Simulation summary

r2SCAN+rVV10 gives Mg/Mo co-substituted Pca2₁ HfO2 (Mg on 6.25% of cation sites, Mo on 6.25% of cation sites) (stress-free, one quasi-random Hf28Mg2Mo2O64 cell) an effective CN of Mg of 6.1, a mean bond length at Mg sites of 2.135 Å, an effective CN of Hf of 6.6, a mean bond length at Hf sites of 2.124 Å, an effective CN of Mo of 6.1 and a mean bond length at Mo sites of 1.961 Å.

r2SCAN+rVV10 gives vacancy-compensated Mg-doped HfO2 (monoclinic, P21/c) with 6.25% Mg on cation sites and 3.12% vacancies on O sites (clamped to the polar phase's (111) plane at -2% biaxial strain, in its own lowest orientation, one quasi-random Hf30Mg2O62 cell) (remark: the monoclinic phase is strongly distorted) an effective CN of Mg of 5.2, a mean bond length at Mg sites of 2.081 Å, an effective CN of Hf of 6.4, a mean bond length at Hf sites of 2.111 Å, an effective CN of O of 3.3 and a mean bond length at O sites of 2.113 Å.